With r2SCAN+U, we obtain for BaPbCr2O5 in Pca21 a formation enthalpy of -2.3 eV per atom.

With r2SCAN, we obtain for Hf2Ta2B2C3 in P-3m1 a formation enthalpy of -0.9 eV per atom.

Calculations on Zr2TiN4 in C2/m with r2SCAN yield a formation enthalpy of -1.8 eV per atom.

With r2SCAN, we obtain for Mg2ZrO3 in P-3m1 a formation enthalpy of -2.9 eV per atom.